Simulation summary

Calculations on B<sub>2</sub>NP in R3m (-1.6% biaxial strain in the (0001) plane) with GFN1-xTB (tight binding) (remark: without LO-TO splitting) yield a top optical phonon of 970 cm⁻¹.
Calculations on Mg<sub>4</sub>SeTe<sub>3</sub> in P3m1 with SCAN yield a volume of 31.6 Å³ per atom.